When Cd on Al's site in Al7BN8 (Cm) (an ordered alloy, on the 4b site with 4 N neighbours at a mean 1.90 Å) is calculated with r2SCAN meta-GGA (remark: this charge state isn't settled), the r_min(Cd–N), charge state q = +3 is 2.04 angstrom, the displacement of Cd from the lattice site in charge state +3 is 0.32 angstrom, the r_min(Cd–N), charge state q = +2 is 2.06 angstrom, the displacement of Cd from the lattice site in charge state +2 is 0.40 angstrom, the r_min(Cd–N), charge state q = 0 is 2.15 angstrom and the displacement of Cd from the lattice site in charge state 0 is 0.08 angstrom.